Computed values

Within r²SCAN+rVV10, a Zn atom (in C2H5Zn; bonded to C, and to 3 S of the surface) of the adsorbed product of the step S-H* + ZnEt2 → S-ZnEt* + C2H6 on zinc-blende ZnS(110), with one H2S for each top Zn, a third of them split into SH and H (coverage 0.82 per nm²) (remark: the surface is metastable, as it has a lower form; the product may have lower forms) is found to have a zinc–carbon bond length of 1.97 Å, a shortest adsorbate–surface Zn–S distance of 2.39 Å, a longest adsorbate–surface Zn–S bond of 2.48 Å and a height along the surface normal, measured from the adsorbate-free slab's topmost heavy atom of 0.1 Å.